CaZr₄Ir₅ (P4/mmm)
functional: DFT-r2SCAN
average Bader volume per Ca atom: 13.2 Å³
average Bader volume per Zr atom: 12.4 Å³
average Bader volume per Ir atom: 24.4 Å³

Zn₁₂InAl₆ (R3̄m)
functional: DFT-r2SCAN
average Bader volume per Zn atom: 18.2 Å³
average Bader volume per In atom: 24.2 Å³
average Bader volume per Al atom: 13.4 Å³

CrTa₂O₅N (Cm)
functional: r2SCAN+U
average Bader volume per Cr atom: 7.9 Å³
average Bader volume per Ta atom: 9.2 Å³
average Bader volume per O atom: 12.3 Å³
average Bader volume per N atom: 13.2 Å³

CaNi₂O₄ (P1̄)
functional: r2SCAN+U
average Bader volume per Ca atom: 11.7 Å³
average Bader volume per Ni atom: 7.8 Å³
average Bader volume per O atom: 13.0 Å³

Cu₆Zn₃Al (P2₁/m)
functional: DFT-r2SCAN
average Bader volume per Cu atom: 13.2 Å³
average Bader volume per Zn atom: 12.2 Å³
average Bader volume per Al atom: 7.7 Å³

YTeF (P4/nmm)
functional: DFT-r2SCAN
average Bader volume per Y atom: 14.5 Å³
average Bader volume per Te atom: 42.4 Å³
average Bader volume per F atom: 12.4 Å³

Sr₂Au₄Ga₃Si (P4̄m2)
functional: DFT-r2SCAN
average Bader volume per Sr atom: 18.7 Å³
average Bader volume per Au atom: 26.4 Å³
average Bader volume per Ga atom: 16.6 Å³
average Bader volume per Si atom: 17.7 Å³

Sr2MgIn2 (C2/m)
functional: DFT-r2SCAN
average Bader volume per Sr atom: 23.6 Å³
average Bader volume per Mg atom: 12.8 Å³
average Bader volume per In atom: 52.5 Å³

SrNiBi₃ (Pmn2₁)
functional: r2SCAN+rVV10
average Bader volume per Sr atom: 20.5 Å³
average Bader volume per Ni atom: 16.5 Å³
average Bader volume per Bi atom: 34.0 Å³

V₆MoCr₃ (P2₁/m)
functional: DFT-r2SCAN
average Bader volume per V atom: 11.7 Å³
average Bader volume per Mo atom: 18.4 Å³
average Bader volume per Cr atom: 14.1 Å³

C₁₁H₁₂O₂ (P1̄)
functional: r2SCAN+rVV10
average Bader volume per C atom: 9.2 Å³
average Bader volume per H atom: 6.1 Å³
average Bader volume per O atom: 16.1 Å³

Zr₈Fe₃Cu (C222)
functional: DFT-r2SCAN
average Bader volume per Zr atom: 18.8 Å³
average Bader volume per Fe atom: 19.8 Å³
average Bader volume per Cu atom: 19.0 Å³

IrGe₂ (C2/m)
functional: DFT-r2SCAN
average Bader volume per Ir atom: 19.4 Å³
average Bader volume per Ge atom: 14.9 Å³

Ta₄Pt₅Zn (P4/mmm)
functional: DFT-r2SCAN
average Bader volume per Ta atom: 13.3 Å³
average Bader volume per Pt atom: 18.7 Å³
average Bader volume per Zn atom: 10.6 Å³

VMnPd₄ (Pmmm)
functional: DFT-r2SCAN
average Bader volume per V atom: 10.4 Å³
average Bader volume per Mn atom: 11.2 Å³
average Bader volume per Pd atom: 16.6 Å³

Rb₁₀Au₄O₃ (I4/mmm)
functional: DFT-r2SCAN
average Bader volume per Rb atom: 29.9 Å³
average Bader volume per Au atom: 55.2 Å³
average Bader volume per O atom: 20.8 Å³

Cs₂AsTe₃ (P2₁/c)
functional: r2SCAN+rVV10
average Bader volume per Cs atom: 40.6 Å³
average Bader volume per As atom: 27.9 Å³
average Bader volume per Te atom: 47.8 Å³

Sc₂RhGa (Fm3̄m)
functional: DFT-r2SCAN
average Bader volume per Sc atom: 11.0 Å³
average Bader volume per Rh atom: 26.5 Å³
average Bader volume per Ga atom: 22.3 Å³

Ca2MgAu2 (C2/m)
functional: DFT-r2SCAN
average Bader volume per Ca atom: 15.6 Å³
average Bader volume per Mg atom: 8.3 Å³
average Bader volume per Au atom: 42.1 Å³

KAmSiSe₄ (P2₁)
functional: r2SCAN+rVV10
average Bader volume per K atom: 22.1 Å³
average Bader volume per Am atom: 21.3 Å³
average Bader volume per Si atom: 7.8 Å³
average Bader volume per Se atom: 36.6 Å³

TaNbAu (P2₁/m)
functional: DFT-r2SCAN
average Bader volume per Ta atom: 17.3 Å³
average Bader volume per Nb atom: 15.5 Å³
average Bader volume per Au atom: 20.1 Å³

Ba3LaTi2O9 (P-3m1)
functional: DFT-r2SCAN
average Bader volume per Ba atom: 23.1 Å³
average Bader volume per La atom: 17.5 Å³
average Bader volume per Ti atom: 7.0 Å³
average Bader volume per O atom: 14.0 Å³

Ca₃NiPt₈ (R3̄m)
functional: DFT-r2SCAN
average Bader volume per Ca atom: 12.7 Å³
average Bader volume per Ni atom: 13.2 Å³
average Bader volume per Pt atom: 20.4 Å³

Mg₃ZnIn₃ (Cmmm)
functional: DFT-r2SCAN
average Bader volume per Mg atom: 7.6 Å³
average Bader volume per Zn atom: 30.1 Å³
average Bader volume per In atom: 34.2 Å³